When aqueous [Ru(C2H3O2)(H2O)5]⁺ (octahedral, singlet, ligand bound by 1 carboxyl O; ligand, in any protonation state: acetate) is calculated with B3LYP-D4/C-PCM with no outer waters, the largest harmonic wavenumber is 3808 1/cm.
When the gas-phase dissociative electron attachment e⁻ + Mo(SiMe3)F5 → MoF5⁻ + SiMe3 is calculated with r2SCAN-D4//ωB97X-D3(BJ) (remark: not checked against measurements; the neutral has a lower form), the thermochemical threshold at 0 K is -1.36 eV.